First-principles data

C54-titanium disilicide (-2% biaxial strain in the (001) plane) was studied in DFT (PBEsol), where its longest distance from Si to its first shell of neighbours equals 2.714 Å and its strain normal to the (001) plane equals 0.510 %. Si2N2O in Cmc21 (+1% uniaxial strain along [010]) was studied in DFT (PBEsol), where its longest distance from Si to its first shell of neighbours equals 1.738 Å and its mean transverse strain equals -0.162 %.